Within r2SCAN meta-GGA, Ir₃TmB₂ (space group P6/mmm, #191) is found to have a λ_dip (reflectance) of 670 nm and a reflectance at the dip of 51 %. YFrTe₂ (space group R3̄m, #166) was studied in r²SCAN+rVV10, where its electron density-of-states effective mass equals 1.2 mₑ, its effective density of states for electrons at room temperature equals 3.3e+19 cm⁻³, its energy of the next conduction band above the lowest one equals 1.74 eV, its effective mass of holes equals 0.57 mₑ, its density of states effective mass of holes equals 1.2 mₑ and its effective density of states in the valence band at room temperature equals 3.4e+19 cm⁻³. Mg₅Ca₆Sr (space group Cmmm, #65) was studied in r2SCAN meta-GGA, where its Im ε_inter at ħω = 3 eV equals 4.0 and its Im ε_inter at ħω = 5 eV equals 2.8. Within r2SCAN meta-GGA, Al₅Mn₂Sc (space group I4/mmm, #139) is found to have a net magnetization of 0.00 μB/atom. Within r²SCAN+rVV10, CuPS4 (space group C2/c) is found to have a dE_g/dP of -109 meV/GPa, a calculated band gap volume deformation potential of 1.22 eV, a calculated volume deformation potential of the minimum direct band gap of 0.48 eV and a bulk modulus B of 11.2 GPa. Within r²SCAN+rVV10, K4IBr3 (space group Pm-3m) is found to have an energy above the convex hull of 16 meV atom⁻¹, a cohesion energy of 3.09 eV atom⁻¹, a theoretical density of 2.92 g/cm^3 and an E_form (SOC) of -1.886 eV atom⁻¹. Mo₄Y₃LaO₁₄ (space group P1̄, #2) was studied in r²SCAN+U, where its conduction-band effective mass at 7° from [110] equals 0.88 mₑ, its conduction-band effective mass at 25° from [11̄1̄] equals 2.2 mₑ and its conduction-band effective mass at 12° from [011̄] equals 4.8 mₑ. Al₂Ir₂Y (space group I4/mmm, #139) was studied in r2SCAN meta-GGA, where its first-neighbor distance r(Ir–Al) equals 2.51 Å and its first-neighbor distance r(Y–Ir) equals 3.08 Å. Within HSE06 hybrid DFT, Ta₄FeSe₈ (space group P6₃/mmc, #194) is found to have a calculated energy gap of 0.00 eV. Within r2SCAN meta-GGA, Ga₄AuIr₃Ca₂ (space group P4̄m2, #115) is found to have a ρ × λ (worst axis) of 23.6 ×10⁻¹⁶ Ω m². Within r2SCAN meta-GGA, Co₉TaSc₂ (space group R3̄m, #166) is found to have a per-atom electron population of the occupied Sc(3d) states of 2.0, an occupied Sc 3d band center relative to the Fermi level of -2.35 eV, a per-atom electron population of the occupied Ta(5d) states of 4.0, an occupied Ta 5d band center relative to the Fermi level of -2.70 eV, a per-atom electron population of the occupied Co(3d) states of 7.8 and an occupied Co 3d band center relative to the Fermi level of -2.76 eV. GaV₄PN₂ (space group P6̄m2, #187) was studied in r2SCAN meta-GGA, where its volume equals 11.3 Å^3/atom. Within r2SCAN meta-GGA, fischesserite AuAg₃Se₂ is found to have an average QTAIM charge of Ag of 0.35 e, an average QTAIM charge of Au of -0.10 e and an average QTAIM charge of Se of -0.47 e. Fe₂K₃Cl₉ (space group P3̄m1, #164) was studied in HSE06 hybrid DFT, where its calculated energy gap equals 2.98 eV. RbCdS₃C₃N₃ (space group P2₁/c, #14) was studied in HSE06 hybrid DFT, where its calculated energy gap equals 4.48 eV. Within r²SCAN+U+rVV10, NiK₂Br₆ (space group Fm3̄m, #225) is found to have an ε′(633 nm) of 2.5 and an optical dielectric constant (imaginary part, 633 nm) of 0.64. CH₇F₅N₄Zr (space group Pnma, #62) was studied in r²SCAN+rVV10, where its electron density-of-states effective mass equals 18 mₑ, its effective density of states for electrons at room temperature equals 1.9e+21 cm⁻³, its energy of the next conduction band above the lowest one equals 0.00 eV, its effective mass of holes equals 36 mₑ, its density of states effective mass of holes equals 21 mₑ and its effective density of states in the valence band at room temperature equals 2.5e+21 cm⁻³. Zr2VAu (space group P4/mmm) was studied in r2SCAN meta-GGA, where its density of states at the Fermi level with spin-orbit coupling equals 0.70 per eV per atom. Within r2SCAN meta-GGA, LaFeGe3 (space group I4mm) is found to have an average volume of lanthanum atoms by Bader partitioning of 21.4 Å³, an average volume of iron atoms by Bader partitioning of 14.0 Å³ and an average volume of germanium atoms by Bader partitioning of 20.2 Å³. Zn₄Pd₅Zr (space group P4/mmm, #123) was studied in r2SCAN meta-GGA, where its net magnetization equals 0.00 μB/atom. pyrite PtN₂ was studied in HSE06 hybrid DFT, where its calculated direct gap E_g^dir equals 2.73 eV, its calculated band gap in the presence of spin-orbit coupling equals 2.44 eV and its calculated min. direct gap (incl. SOC) equals 2.73 eV. Cr₂PdCsO₈ (space group P3̄, #147) was studied in HSE06 hybrid DFT, where its calculated direct gap E_g^dir equals 1.82 eV. Within r²SCAN+rVV10, C₁₂H₁₆Cs₂N₁₂O₁₆Zn (space group C2/m, #12) is found to have a dE_g/dP of -37.5 meV/GPa, a calculated band gap volume deformation potential of 0.91 eV, a calculated volume deformation potential of the minimum direct band gap of 0.91 eV and a bulk modulus B of 24.3 GPa. double perovskite RuYBa₂O₆ was studied in r2SCAN meta-GGA, where its average volume of barium atoms by Bader partitioning equals 22.5 Å³, its average volume of yttrium atoms by Bader partitioning equals 11.7 Å³, its average volume of ruthenium atoms by Bader partitioning equals 9.6 Å³ and its average volume of oxygen atoms by Bader partitioning equals 13.2 Å³.